Calculated properties

NaAgF2 (P2_1/m) by r2SCAN (remark: without LO-TO splitting) -> ω_max(Γ) 309 1/cm
TaAu2Al (P6_3/mmc) by vdW-DF2 -> formation enthalpy 0.08 eV/atom
FeGeF6 (R-3) by MS-PBEl -> magnetic moment per atom 0.50 μB/atom
NbMo4Si (Amm2), +2% uniaxial strain along [001] by HISS -> frequency of the lowest Γ-point optical mode (negative values denote imaginary frequencies) 120.4 1/cm